amorphous InGaZnO4, Zn atom (bonded to 4 O; 3.78 Å from the defect) at an O vacancy (charge 0; the missing O was bonded to 2 In, 1 Ga and 1 Zn; nearest metals In at 1.9 Å, Zn at 2.0 Å, Ga at 2.0 Å, In at 2.1 Å and Zn at 3.3 Å) / HSE06 on r2SCAN geometries (remark: such values missed their lab check; a learned potential made the glass) / quadrupole coupling C_Q of ⁶⁷Zn: 30.1 MHz